Calculated properties

Calculations on the (010) surface of Ga2AlP2Sb [Cm] (4.0 Å film) with N12-SX yield a computed direct gap Eg,dir of 2.549 eV.
With DFT (r2SCAN), we obtain for the neutral F vacancy (VF) (site 1 of 2) in tetragonal Fr2KCdF6 [I4/m] (30-atom cell) (remark: doubtful: a label or description may not fit the structure that was computed) a near-Fermi-level density of states (DOS, window half-width ≈ 0.4 eV) of 0.523 states/eV per atom.